DFT results

gaseous V(OiPr)⁻ (anion of: isopropoxovanadium) was studied in ωB97M-V//ωB97X-D3(BJ), where its ground-state spin multiplicity (2S + 1) equals 4.
Within r2SCAN+rVV10//rev-vdW-DF2, the reaction SiF3* → SiF2* + F* on Si-terminated MnP-type RhSi(011) (axes b < a < c) (remark: the same calculation in rev-vdW-DF2 missed its lab check) is found to have an energy barrier for the surface reaction from the adsorbed initial state of 0.16 eV.
the InI⁺ + O + 2e⁻ channel in electron ionization of gaseous InOI was studied in PBE0-D3(BJ)//ωB97X-D3(BJ) (remark: not checked against measurements), where its thermochemical threshold at 0 K equals 10.92 eV.
An O atom (of a hydroxyl; neighbours In at 2.18 Å (which has 5 O), In at 2.25 Å (5 O), In at 2.29 Å (6 O); H at 1.007 Å; 1.01 Å from the defect) at interstitial H (charge +1; as a hydroxyl; nearest metals In at 2.5 Å, In at 2.7 Å, In at 2.7 Å, Ga at 2.8 Å and Ga at 2.9 Å) in amorphous In-Ga-O with In:Ga = 3:1 was studied in r2SCAN with half a core hole (remark: such values missed their lab check; a learned potential made the glass; includes a lasting rearrangement of the glass), where its chemical shift of the O K absorption edge onset vs. the same atom with the defect absent equals 1.85 eV and its ΔE<sub>centroid</sub> (O K-edge XAS, relative to the same atom without the defect) equals 2.02 eV.
Within RPBE on rescaled PBEsol geometries, the surface step with line direction [010] on the (100) plane of cubic Cu [Fm-3m, cubic] (unreconstructed, one layer high, from the vicinal (401) surface with terraces 7.1 Å wide) (remark: such dipoles came out smaller than the few measured ones) is found to have a step dipole moment per repeat unit (positive when it reduces the work function) of 0.092 D.
Within ωB97M-V//PBE0-D3(BJ), the gas-phase reaction Zn(nPr)2 → Zn(nPr) + nPr (remark: this method missed its lab check) is found to have a BDE_298 of 282.4 kJ/mol, a reaction Gibbs free energy at 298 K and 1 bar of 223 kJ/mol, a reaction Gibbs free energy at 500 K and 1 bar of 180 kJ/mol and a reaction Gibbs free energy at 700 K and 1 bar of 138 kJ/mol.
Within HSE06-D3(BJ)//r2SCAN+rVV10, the etch step (*O)3SiF + PF5(g) → (*O)2SiF2 + *OPF4 (PF5 breaking the Si-O back bond) on amorphous SiO<sub>2</sub> with a surface OH density of 4.1 nm⁻² (at the Si that starts bonded to F at 1.56, O at 1.61, O at 1.62 and O at 1.63 Å, whose 1.61 Å bond breaks, 1.45 nm² cell) (remark: not checked against measurements; one patch of a glass that a learned potential made; one site of one small amorphous model; the surface is metastable, as it has a lower form) is found to have a ΔE<sub>ads</sub> prior to reaction (< 0 when bound) of -0.69 eV, a ΔE<sub>rxn</sub> from isolated reactants to product of -0.09 eV and an E(product) − E(separated reactants) at the best site found of -1.79 eV.
Within a mean-field microkinetic model on r2SCAN+rVV10//rev-vdW-DF2 (worse than guessing on published processes), thermal ALD of NiSi2 on Si-terminated NiSi2(111) from Ni(tmeda)Cl2, then SiHCl3, then H2 (doses: 10 Pa for 2 s then 100 Pa for 10 s then 100 Pa for 10 s, with 5 s purges, tmeda: tetramethylethylenediamine) (remark: this model missed its lab check; growth from the precursor alone may be false; the model has no sink for the precursor's carbon, so any that stays limits growth; some by-products' volatility is assumed; the precursor may be bound too weakly, as this method favours another spin; saturation is unsure, as dense layers rebuild the surface; self-limited growth, off the film's composition) is found to have a net growth per cycle (GPC) of Ni at 300 °C of 0.40 atoms/nm² and a net growth per cycle (GPC) of Si at 300 °C of 0.20 atoms/nm².